Within r²SCAN, a (121) slab of perovskite NdCuO3 (Pnma) is found to have a surface energy per unit area of 1.27 J m-2.
W7Se22 (P1) was studied in r2SCAN+rVV10, where its magnetization M equals 0.00 μB per atom.
Au7GeTcSb7F48 (P1) was studied in r2SCAN+rVV10, where its modulus of rigidity equals 8 GPa and its E equals 21 GPa.
Fe2Co2GaBi (P-6) was studied in r²SCAN, where its largest local moment equals 2.85 Bohr magnetons, its spontaneous magnetization equals 1.05 T, its magnitude of the spin polarisation of the Fermi-level density of states equals 9 % and its energy advantage of parallel spin alignment over the best alternative arrangement equals 31 meV per magnetic atom.
Within r²SCAN, a (100) slab of Ti8C7N (Fm-3m) (slab: large) is found to have an E_ad of H using r²SCAN of -0.36 eV.
Within HSE, SrMgBe4N4 (P4/mcc) is found to have a theoretical bandgap of 3.40 eV.
Within r²SCAN, a (010) slab of AlOF (Pmn2_1) is found to have a surface energy per unit area of 0.51 J m-2.
Within r²SCAN, BaV8O21 (P-1) is found to have a ρ of 3.67 g/cc, an E_hull (compound itself excluded from the hull) of 9 meV per atom and an energy of cohesion of 5.88 eV atom⁻¹.
Within r²SCAN, ordered Ag2Hg0.5Cd0.5GeS4 (P-4) is found to have a modulus of rigidity of 15 GPa and an E of 41 GPa.
Within HSE, SrH2Te2O8 (C2/c) is found to have a theoretical smallest valence-to-conduction band separation at the same k-point of 4.20 eV.
Within r2SCAN+rVV10, CsK2Pd4Sn2 (Fmm2) is found to have a ⟨γ⟩_Wulff of 0.22 J m-2, a percentage area of the main crystallographic form in the equilibrium habit of 63 %, a particle flatness (Wulff model) of 2.99, an elongation of the Wulff shape of 1.2, a sphericity (Wulff construction) of 0.71 and a ΔE_f (5 nm particle) of -0.241 eV atom⁻¹.
LiAl2SbTe2 (I-4m2) was studied in the study of doping limits (r2SCAN+rVV10, against HSE06's band edges), where its Fermi-level limit for hole doping, measured upward from the top of the valence band equals 0.45 eV, its n-type doping limit below the conduction band minimum equals 0.21 eV and its lower of the two doping limits, each measured into the gap from its band edge equals 0.21 eV.
Within GGA-PBEsol, the (10-10) surface of NiAs-type PtSn (P63/mmc) is found to have a vacuum work function of 4.39 eV.
Within the study of a defect in HSE06 (on r2SCAN+rVV10's structures), interstitial H in K3TaO4 (Pnma) is found to have an E_C − E_D of interstitial hydrogen (HSE06) of 1.86 eV, an E_A − E_VBM of the defect (HSE06) of 4.01 eV and a HSE06 depth of the defect's deepest level from the nearer band edge of 1.86 eV.
Within r²SCAN, Ir6ZnAl5 (Immm) is found to have a theoretical bandgap of 0.00 eV.
Within r²SCAN, CsLaIr4Si4 (P4/mmm) is found to have a theoretical bandgap of 0.00 eV.
Na3Lu4YAg2O10 (R-3m) was studied in HSE, where its theoretical bandgap equals 4.06 eV.
Within r²SCAN, GaZr4Sn3Te2Se2 (P2_1/m) is found to have a magnetization M of 0.00 μB per atom.
AlB2-type MgB2 was studied in GGA-PBEsol, where its ρ equals 2.68 g/cc, its E_hull (compound itself excluded from the hull) equals -15 meV per atom and its DOS at E_F equals 0.23 per eV per atom. Experiment gives MgB2 (P6/mmm) a density of 2.57 g/cm³ (hexagonal, 298 K).
Ca2BiSbO6 (P2_1/c) was studied in HSE, where its theoretical bandgap equals 3.57 eV.
TmCoGa5 (P4/mmm) was studied in r²SCAN (remark: 4f moments left out), where its magnetization M equals 0.00 μB per atom.
Within the study of a defect (r2SCAN+rVV10, against HSE06's band edges), an O dopant on a N site in Zn2In3Sn2N7 (P3) is found to have a defect formation energy for a midgap Fermi level, minimized over the allowed atomic chemical potentials of -1.64 eV.
Pd2Cu3Hg2 (Cmmm) was studied in r²SCAN, where its magnetization M equals 0.00 μB per atom.
CaAgReO5 (P4/nmm) was studied in r²SCAN, where its ⟨γ⟩_Wulff equals 0.33 J m-2, its percentage area of the main crystallographic form in the equilibrium habit equals 63 %, its particle flatness (Wulff model) equals 2.07, its elongation of the Wulff shape equals 1, its sphericity (Wulff construction) equals 0.83 and its ΔE_f (5 nm particle) equals -1.856 eV atom⁻¹.
Within DD-r2SCANH, RaSmCdPSe2 (Pnma) (remark: 4f levels left out) is found to have an energy by which the lowest direct gap exceeds the band gap with the DD-r2SCANH functional of 0.00 eV.
The (100) surface of Li4MgGa2SnO8 (P43) was studied in r²SCAN, where its E_vac − E_VBM equals 6.20 eV.
A (201) slab of Na2LiBa4AgTe4F4 (P222) was studied in r²SCAN, where its surface energy per unit area equals 0.54 J m-2.
Within rev-vdW-DF2, Bi2Pd3S6 (P-3m1) is found to have a ρ of 6.54 g/cc and an E_hull (compound itself excluded from the hull) of 77 meV per atom.
Within r²SCAN, PbBi2S4 (R-3m) is found to have a bulk elastic modulus of 26 GPa. As measured, PbBi2S4 (galenobismutite, Pnma) has a bulk modulus of 43.9 GPa (single crystal, single-crystal X-ray diffraction).
Within r²SCAN, RbAg2Se2 (I4/mmm) (slab: large) is found to have an energy of adsorption of HCOO (r²SCAN meta-GGA) of -0.87 eV.
A (011) slab of Ir4GaGe3 (Pm) was studied in RPBE, where its RPBE-calculated hydrogen adsorption energy ΔE_H* equals -0.47 eV, its RPBE adsorption energy of OH equals -0.09 eV and its difference in adsorption energy (H minus OH) calculated with the RPBE functional equals -0.38 eV.
Within r2SCAN+rVV10, LiMgCoO3 (C2/m) is found to have a formation energy of -2.19 eV atom⁻¹.